r2SCAN gives fluorine incorporated in place of oxygen in an amorphous InGaZnO₄ network quenched at 270 kelvin per picosecond (nearest neighbors of the original O atom: Ga (1.90 Å), Zn (1.98 Å), Zn (2.05 Å), In (2.19 Å)) (remark: a learned potential made the glass; not checked against measurements; one site in one model) an energy of reaction of ½F₂ with the oxygen vacancy of charge 0 to give a filled site of charge +1 (Fermi level at the bottom of the conduction band, negative if energetically favourable) of -5.38 eV and an energy of reaction of ½F₂ with the oxygen vacancy of charge +2 to give a filled site of charge +1 (Fermi level at the bottom of the conduction band, negative if energetically favourable) of -3.92 eV.

r²SCAN+rVV10//rev-vdW-DF2 predicts that Cl atom transfer from adsorbed SiCl₂I to the Si-terminated C54-TiSi₂(111) surface, leaving SiClI* (remark: the same calculation in rev-vdW-DF2 missed its lab check) has an activation barrier relative to the adsorbed reactant of 0.28 eV.